First-principles data

Within GGA-PBEsol, antipolar orthorhombic HfO2 (space group Pbca) in which aluminum substitutes for 12.5% of the cations and fluorine for 6.25% of the anions (cell and ions relaxed to zero stress, single Hf28Al4O60F4 SQS cell) (remark: not checked against measurements) is found to have a smallest of the three pseudocubic lattice parameters of 4.983 Å, an intermediate axis length of the pseudocubic unit cell of 5.021 Å and a maximum pseudocubic lattice parameter of 5.206 Å.

wurtzite Al0.75Sc0.25N with Be on 6.25% of the cation sites and compensating vacancies on 2.08% of the N sites (stress-free, one quasi-random Al33Sc12Be3N47 cell) was studied in LDA, where its piezoelectrically stiffened longitudinal sound velocity along the c axis equals 9.05 km s⁻¹.